Computed values

With DFT (r2SCAN), we obtain for Ga2Mg3Sr2 in C2/m, monoclinic a states at the Fermi level per eV per atom of its element (Sr 4d) of 0.69, a states at the Fermi level per eV per atom of its element (Ga 4s) of 0.043 and a states at the Fermi level per eV per atom of its element (Ga 4p) of 0.63. Calculations on Ca3Mg4Sn4 in Immm, orthorhombic with DFT (r2SCAN) yield a states at the Fermi level per eV per atom of its element (Ca 3d) of 0.16, a states at the Fermi level per eV per atom of its element (Sn 5s) of 0.015 and a states at the Fermi level per eV per atom of its element (Sn 5p) of 0.17. Calculations on GaNbS2 in P-6m2, hexagonal with DFT (r2SCAN) yield a states at the Fermi level per eV per atom of its element (Ga 4s) of 0.017, a states at the Fermi level per eV per atom of its element (Ga 4p) of 0.14, a states at the Fermi level per eV per atom of its element (Nb 4d) of 0.18 and a states at the Fermi level per eV per atom of its element (S 3p) of 0.035. With DFT (r2SCAN), we obtain for Ti2Fe2IrPtGa2 in P-4m2 a states at the Fermi level per eV per atom of its element (Ti 3d) of 0.26, a states at the Fermi level per eV per atom of its element (Fe 3d) of 0.48, a states at the Fermi level per eV per atom of its element (Ir 5d) of 0.18, a states at the Fermi level per eV per atom of its element (Pt 5d) of 0.11, a states at the Fermi level per eV per atom of its element (Ga 4s) of 0.015 and a states at the Fermi level per eV per atom of its element (Ga 4p) of 0.11. Calculations on SrPdAgSi2 in I-4m2 with DFT (r2SCAN) yield a states at the Fermi level per eV per atom of its element (Sr 4d) of 0.40, a states at the Fermi level per eV per atom of its element (Pd 4d) of 0.32, a states at the Fermi level per eV per atom of its element (Ag 4d) of 0.092 and a states at the Fermi level per eV per atom of its element (Si 3p) of 0.45. Calculations on NbRu4Zr3 in Pmmm, orthorhombic with DFT (r2SCAN) yield a states at the Fermi level per eV per atom of its element (Zr 4d) of 0.27, a states at the Fermi level per eV per atom of its element (Nb 4d) of 0.79 and a states at the Fermi level per eV per atom of its element (Ru 4d) of 0.53. With DFT (r2SCAN), we obtain for NTiZnZr in Cmcm, orthorhombic a states at the Fermi level per eV per atom of its element (Zr 4d) of 0.94, a states at the Fermi level per eV per atom of its element (Ti 3d) of 0.77, a states at the Fermi level per eV per atom of its element (Zn 3d) of 0.023 and a states at the Fermi level per eV per atom of its element (N 2p) of 0.055. With DFT (r2SCAN), we obtain for Nb6PtGa in I4/mmm a states at the Fermi level per eV per atom of its element (Nb 4d) of 0.85, a states at the Fermi level per eV per atom of its element (Pt 5d) of 0.53, a states at the Fermi level per eV per atom of its element (Ga 4s) of 0.045 and a states at the Fermi level per eV per atom of its element (Ga 4p) of 0.53. With r2SCAN+rVV10, we obtain for SnAs2Po4 in R-3m a states at the Fermi level per eV per atom of its element (As 4s) of 0.003, a states at the Fermi level per eV per atom of its element (As 4p) of 0.045, a states at the Fermi level per eV per atom of its element (Sn 5s) of 0.021, a states at the Fermi level per eV per atom of its element (Sn 5p) of 0.031 and a states at the Fermi level per eV per atom of its element (Po 6p) of 0.045. Calculations on scandium monosulphide in P6_3/mmc, hexagonal with DFT (r2SCAN) yield a states at the Fermi level per eV per atom of its element (Sc 3d) of 0.92 and a states at the Fermi level per eV per atom of its element (S 3p) of 0.037. With r2SCAN+rVV10, we obtain for HfNbS4 in P2/m, monoclinic a states at the Fermi level per eV per atom of its element (Hf 5d) of 0.32, a states at the Fermi level per eV per atom of its element (Nb 4d) of 1.25 and a states at the Fermi level per eV per atom of its element (S 3p) of 0.15. Calculations on AuMnPd4 in C2/m, monoclinic with DFT (r2SCAN) yield a states at the Fermi level per eV per atom of its element (Mn 3d) of 0.083, a states at the Fermi level per eV per atom of its element (Pd 4d) of 0.45 and a states at the Fermi level per eV per atom of its element (Au 5d) of 0.13.